Computed values

crystal	space group	theory	result
orthorhombic Zn₅FeHf₆	Immm	r2SCAN	magnitude of ms(Hf) with SOC 0.12 μ_B; magnitude of ms(Fe) with SOC 1.76 μ_B; net spin moment with SOC 0.32 μB per formula unit
orthorhombic GaMnTa	Imma	r2SCAN	magnitude of ms(Mn) with SOC 3.05 μ_B